Within LAK on r2SCAN geometries, a Zn atom (bonded to 4 O at 1.92 to 2.00 Å) in amorphous InGaZnO_x (In/Ga/Zn molar ratio 3/1/2) (no defects, quench #2) (remark: such values missed their lab check; a learned potential made the glass) is found to have a ⁶⁷Zn quadrupolar coupling constant C_Q of 10.3 MHz.
Interstitial Mo in monoclinic hafnium oxide [P2_1/c] (charge -1, spin 1/2, about C1 symmetry, nucleus: O with 4 Hf at 2.12 to 2.33 Å and 1 Mo at 2.36 Å, 2.36 Å from the atom with the most spin) was studied in PBEsol on HSE06 geometries, where its ¹⁷O Fermi contact term equals -9.70 MHz, its ¹⁷O anisotropic HFCC A_aniso (A∥ = A_iso + 2A_aniso) equals 0.95 MHz, its nuclear quadrupole coupling constant of ¹⁷O equals -1.48 MHz and its Voronoi spin population of the atom equals 0.027 electrons.
Within harmonic transition-state theory on r2SCAN+rVV10//rev-vdW-DF2, the reaction Ta(CH2)* → Ta* + CH2* on Si-terminated TaSi2(10-12) (remark: the same calculation in rev-vdW-DF2 missed its lab check on barriers; the barrier may be too low, as DFT didn't follow the whole path) is found to have a log10(k_f/s⁻¹) at 200 °C of 0.8, a log10(k_f/s⁻¹) at 300 °C of 2.9 and a log10(k_f/s⁻¹) at 400 °C of 4.4.
The reaction Ga-O + H2 → Ga-H + H-O of one molecule with one Ga-O bond in amorphous InGaZnO4 (lowest found in a search over such bonds) was studied in rev-vdW-DF2 on r2SCAN+rVV10 geometries (remark: the same calculation in r2SCAN+rVV10 missed its lab check on reaction energies; a learned potential made the glass; the search is unsure in glasses with a metal; reducing the cations instead may be far more favourable), where its overall reaction energy from the free gas molecule and guest-free glass to the product (negative if downhill) equals -0.01 eV.
Within rev-vdW-DF2, Al(Me-amd) adsorbed on Al-terminated θ-CuAl2(001) precovered with 8.2 N per nm² (1.46 nm² cell, Me-amd: N,N'-dimethylacetamidinate) (remark: the surface itself rearranges; the search may have missed a lower arrangement of the layer; may include a further rebuilding of the surface) is found to have a shortest Al_ads–Al_surf distance of 2.63 Å, a d_max(Al-N) within the adsorbate of 1.91 Å, a d_max(C-N) within the adsorbate of 1.45 Å, an adsorbate Al–C bond length of 2.31 Å and a C–C bond distance in the adsorbate of 1.49 Å.
The reaction C4H10O3P* + H2O → BuPO3H2 + OH* at a full inhibitor layer of butylphosphonic acid (bound by BuPO3H2 → PC4H10O3* + ½ H2; 5.9 per nm²) on bare Mo(110) surface (surface cell area 1.54 nm²) was studied in optB88-vdW//r2SCAN+rVV10 (remark: r2SCAN+rVV10 missed its lab check on layers' densities and losses; a higher saddle may lie on the way), where its saddle-point energy relative to the isolated reactants equals 0.65 eV.
The reaction O-[C3H9Si]* + MoCl5 → O-MoCl4* + [C3H9Si]Cl at a full inhibitor layer of (dimethylamino)trimethylsilane (bound by SiMe3(NMe2) + H* → SiC3H9* + C2H7N; 3.0 per nm²) on hydroxylated (-111) surface of monoclinic ZrO2, with 4.5 bridging OH groups per nm² (surface cell area 1.33 nm²) was studied in HSE06-D3(BJ)//r2SCAN+rVV10 (remark: not checked against measurements; a surface atom is drawn up, over an unknown barrier; other bonds change too), where its reaction energy with the products still adsorbed, referenced to the separated reactants equals -1.95 eV and its ΔE, separated reactants → separated products equals -1.57 eV.
The perfect 60° dislocation in AlP [F-43m] (Burgers vector 1/2⟨110⟩, line along ⟨110⟩, glide plane (111), core structure: glide set, with a 5/7 ring and a single period, dipole array with cores 19 Å apart) was studied in HSE06 on r2SCAN geometries (remark: not checked against measurements), where its dislocation line energy (core + elastic), average of the Al and P cores equals 1.127 eV/Å.